compound	symmetry	functional	mean atomic volume [Å^3/atom]
HgInVI6	P312	r2SCAN+U+rVV10	36.5
EuNi9Si2	I4_1/amd, tetragonal	r²SCAN	12.1
CdHF3	P21/c	r²SCAN	10.9
NpI5	P-1	r2SCAN+rVV10	44.5